formula, functional, d(Nb–C) at the transition state for the bond being cleaved [Å], TS imaginary mode frequency with a frozen slab (absolute value) [cm-1], "q_ads(TS), net Bader charge [e]", ZPVE correction to the forward barrier height [eV]
elementary step Nb(CH2)(CH3)* + * → Nb(CH3)* + CH2* on Si-terminated NbSi2(10-12), rev-vdW-DF2, 3.13, 64, -0.37, -0.02